First-principles data

With PBEsol+DMFT, we obtain for an atomically thin sheet of monoclinic CrV₂S₆ in C2/m (2 layers) a largest lasting moment of a d shell in the paramagnet of 2.589 μB and a largest instantaneous moment of a d shell of 2.958 μB.
With r²SCAN+D3(BJ)+SOC, we obtain for Te substituting for Se (site 1 of 2) in Sc5SbSe4 in C2/m (1 in 12) a density of states within about 0.4 eV of the Fermi level of 0.566 states/eV per atom.
With r²SCAN+SOC, we obtain for neutral antisite Nb on the Zr sublattice in a sheet of NbZrHfS₆ (36-atom cell, from the pure elements) (remark: doubtful: it includes the strain energy of another functional's geometry) a defect formation energy of 1.70 eV.
Calculations on the trigonal AlZnNi₄Zr₂(101̄0) surface in P3̄m1 (10.5 Å film) with HISS yield a work function of 3.65 eV.
Calculations on a neutral Ti vacancy defect in tetragonal TiTa₂O₆ in P4₂/mnm (36-atom cell, from the pure elements) with HSE06 (remark: doubtful: it includes the strain energy of another functional's geometry) yield a defect formation energy of 1.09 eV.
With HSE06, we obtain for the (110) surface of MgFe4Rh5 in P4/mmm (4.2 Å film) a net moment of 1.85 μB/atom.
Calculations on monoclinic RhSbSe₄ in C2/m with rVV10 yield a shear modulus (Hill average) of 21.12 GPa, a Young's modulus (Hill average) of 54.32 GPa and a Poisson's ratio (Hill average) of 0.286.
With r2SCAN, we obtain for P substituting for Se (site 4 of 4) in a sheet of Zr3TaSe8 (4.17% P) a height between the outermost atoms of 3.213 Å, a mean distance from the doped site to its 3 nearest neighbours of 2.522 Å and a change in area per atom of 0.514 %.